According to PBEsol+D3(BJ), Al₂InAs₃ in P3m1 has a directional harmonic mean hole mass ⟨1/mh*⟩⁻¹ of 0.157 m0. According to PBE, alpha-lithia (biaxial ε∥ = -2%, (001) plane) has a directional harmonic mean hole mass ⟨1/mh*⟩⁻¹ of 1.314 m0, a total energy per atom referenced to zero strain of 4.139 meV per atom and a mean in-plane normal stress in the tension-positive convention of -4.331 GPa. According to GFN1-xTB (tight binding), C (carbon) in Fd3̄m (-0.8% uniaxial strain parallel to [001]) has a directional harmonic mean hole mass ⟨1/mh*⟩⁻¹ of 0.418 m0, a total energy per atom referenced to zero strain of 1.080 meV per atom and an applied uniaxial stress (σ > 0 for tension) of -7.759 GPa. When unstrained C (diamond, Fd-3m) is measured, the hole mass is 0.75 m_e (300 K, density-of-states). At the r²SCAN level, B1 cesium iodide shows a directional harmonic mean hole mass ⟨1/mh*⟩⁻¹ of 1.267 m0. At the GFN1-xTB (tight binding) level, BN (boron nitride) in F4̄3m (biaxial ε∥ = -1%, (110) plane) shows a directional harmonic mean hole mass ⟨1/mh*⟩⁻¹ of 0.747 m0, a total energy per atom referenced to zero strain of 3.776 meV per atom and a mean in-plane normal stress in the tension-positive convention of -10.43 GPa. At the r2SCAN+D3(BJ) level, Al₂GaP₃ in I4̄m2 shows a directional harmonic mean hole mass ⟨1/mh*⟩⁻¹ of 0.319 m0. According to mBJ, ZnSiN₂ (zinc silicon nitride) in R3̄m (biaxial ε∥ = -1.6%, (0001) plane) has a directional harmonic mean hole mass ⟨1/mh*⟩⁻¹ of 0.727 m0. According to r²SCAN, YScGa2N4 in P4mm (remark: doubtful) has a directional harmonic mean hole mass ⟨1/mh*⟩⁻¹ of 0.692 m0. At the r²SCAN level, RbI (rubidium iodide) in Pm3̄m (lattice parameters set to CsI values) shows a directional harmonic mean hole mass ⟨1/mh*⟩⁻¹ of 1.123 m0. According to PBE, AlBNP in P3m1 has a directional harmonic mean hole mass ⟨1/mh*⟩⁻¹ of 0.396 m0. According to PBEsol, InBPSb in R3m (+1.5% biaxial strain in the (0001) plane) has a directional harmonic mean hole mass ⟨1/mh*⟩⁻¹ of 0.140 m0, a Hill shear modulus of 44.81 GPa, a VRH-averaged elastic modulus E of 110.7 GPa, an elastic stiffness constant C11 of 129.1 GPa and an elastic stiffness constant C12 of 34.03 GPa. At the mBJ level, AlN (aluminum nitride) (P = 6 GPa) shows a directional harmonic mean hole mass ⟨1/mh*⟩⁻¹ of 0.750 m0.